{"formula": "Ba6PtGeP", "sg": "C2", "xc": "r2SCAN", "mass per unit volume [g/cm3]": 4.14, "E_hull (compound itself excluded from the hull) [meV per atom]": 80, "E_coh [eV atom⁻¹]": 3.52, "N(EF) [per eV per atom]": 0.24}
{"formula": "SbNF10", "sg": "P4/n, no. 85", "xc": "r²SCAN+rVV10", "mass per unit volume [g/cm3]": 3.42, "E_coh [eV atom⁻¹]": 2.94}